DFT results

HfO2:Si (6.25 cat%) in the monoclinic P21/c phase, in-plane lattice fixed to the polar phase's (111) plane at -1% biaxial strain, most stable orientation of this phase, one Hf30Si2O64 special quasirandom structure by r2SCAN+rVV10 (remark: the monoclinic phase is strongly distorted) -> average dynamical charge of Si, Born (transverse) 4.12 e, average dynamical charge of Hf, Born (transverse) 5.16 e, average dynamical charge of O, Born (transverse) -2.55 e
P21/c HfO2 with 12.5% Si on the cation sublattice in a layered arrangement that sequentially fills neighboring cation planes normal to the polar-phase a axis, Hf28Si4O64 periodic cell, no epitaxial constraint, relaxed lattice by r2SCAN+rVV10 -> average dynamical charge of Si, Born (transverse) 4.09 e, average dynamical charge of Hf, Born (transverse) 5.10 e, average dynamical charge of O, Born (transverse) -2.49 e
polar o-ZrO2 with 6.25% of the cations replaced by Si, (111) film, equibiaxial strain +1%, one SQS realization, cell contents Zr30Si2O64 by r2SCAN+rVV10 (remark: the polar phase is strongly distorted) -> average dynamical charge of Si, Born (transverse) 4.09 e, average dynamical charge of Zr, Born (transverse) 5.34 e, average dynamical charge of O, Born (transverse) -2.63 e
Hf0.5Zr0.5O2:Si (18.8 cat%) in the monoclinic P21/c phase, zero stress, one Hf13Zr13Si6O64 special quasirandom structure (SQS) by r2SCAN+rVV10 (remark: the monoclinic phase is strongly distorted) -> average dynamical charge of Si, Born (transverse) 4.07 e, average dynamical charge of Hf, Born (transverse) 5.12 e, average dynamical charge of Zr, Born (transverse) 5.18 e, average dynamical charge of O, Born (transverse) -2.47 e
(Si, Ce)-codoped t-ZrO2 (P42/nmc) with dopants on 6.25% and 6.25% of cation sites, respectively, zero stress, one Zr28Si2Ce2O64 special quasirandom structure (SQS) by r2SCAN+rVV10 (remark: the tetragonal cell is distorted, and is tetragonal only on average; the cell is held, and may deform if free) -> average dynamical charge of Si, Born (transverse) 3.88 e, average dynamical charge of Zr, Born (transverse) 5.43 e, average dynamical charge of Ce, Born (transverse) 5.44 e, average dynamical charge of O, Born (transverse) -2.67 e
Si-doped polar orthorhombic (Pca2_1) HfO2 with Si on 6.25% of the cation sites and uncompensated vacancies on 1.56% of the O sites, zero stress, one Hf30Si2O63 special quasirandom structure (SQS) by r2SCAN+rVV10 -> average dynamical charge of Si, Born (transverse) 4.37 e, average dynamical charge of Hf, Born (transverse) 5.12 e, average dynamical charge of O, Born (transverse) -2.58 e
Hf0.5Zr0.5O2:Si (6.25 cat%) in the monoclinic P21/c phase, in-plane lattice fixed to the polar phase's (111) plane at -1% biaxial strain, most stable orientation of this phase, one Hf15Zr15Si2O64 special quasirandom structure by r2SCAN+rVV10 (remark: the monoclinic phase is strongly distorted) -> average dynamical charge of Si, Born (transverse) 4.15 e, average dynamical charge of Hf, Born (transverse) 5.21 e, average dynamical charge of Zr, Born (transverse) 5.28 e, average dynamical charge of O, Born (transverse) -2.59 e
tetragonal (P42/nmc) HfO2 with Si on 9.38% of the cation sites, stress-free, one quasi-random Hf29Si3O64 cell by r2SCAN+rVV10 (remark: the tetragonal cell is distorted, and is tetragonal only on average) -> average dynamical charge of Si, Born (transverse) 3.90 e, average dynamical charge of Hf, Born (transverse) 5.20 e, average dynamical charge of O, Born (transverse) -2.54 e